DFT results

Crystal  System  Method  Remark  Isotropic ²⁹Si hyperfine parameter A_iso [MHz]  ²⁹Si dipolar hyperfine coupling T (A∥ = a_iso + 2T) [MHz]
Si (silicon)  defect pair of the vacancy and a Sn substitutional (V_Si–Sn_Si), charge +1, spin 1/2, about C2h symmetry, nucleus: Si with 3 Si at 2.34 to 2.39 Å and 1 Sn at 2.89 Å, 3.86 Å from the atom with the most spin, mean of 4 alike  r2SCAN on HSE06 geometries  sensitive to the k-mesh; rough, as it's sensitive to the k-mesh; the isotropic part lacks core polarization  -35.6  -6.27